First-principles data

amorphous InGaZnO₄ with a surface OH density of 6.9 nm⁻², surface Ga atom (bonded to 4 O, and to O of the adsorbate; 2.3 Å below the adsorbate-free surface's top heavy atom) beside intact adsorbed iPrOH, coverage 0.86 per nm²
functional: r2SCAN+rVV10
remark: one small patch, and a learned potential made the glass; the surface is metastable, as it has a lower form
shortest Ga–O bond length: 1.86 Å
longest Ga–O bond length: 1.96 Å
Ga–O(ads) bond length: 2.11 Å

clean β-Ga₂O₃(010) surface, surface Ga atom (bonded to 4 O; 0.4 Å below the surface's top heavy atom; one of 4 alike)
functional: r2SCAN+rVV10
remark: the surface is metastable, as it has a lower form
shortest Ga–O bond length: 1.77 Å
longest Ga–O bond length: 1.92 Å